r2SCAN run on monoclinic Ag2La2O5 (C2/m), under biaxial strain of -4.5% in the (100) plane, other dimensions fixed finished: DOS within ~0.2 eV of EF = 0.247 states/eV per atom, ΔE vs. the undeformed cell = 70.85 meV atom⁻¹, average in-plane normal stress (+ tensile, − compressive) = -18.50 GPa